First-principles data

Calculations on tetragonal yttrium aluminum tin carbide Y<sub>2</sub>AlSnC (space group P4/mmm) with r2SCAN yield an Y 4d PDOS at E<sub>F</sub> (states/eV/Y atom) of 0.66, an Al 3p PDOS at E<sub>F</sub> (states/eV/Al atom) of 0.26, a Sn 5s PDOS at E<sub>F</sub> (states/eV/Sn atom) of 0.064, a Sn 5p PDOS at E<sub>F</sub> (states/eV/Sn atom) of 0.34 and a C 2p PDOS at E<sub>F</sub> (states/eV/C atom) of 0.19.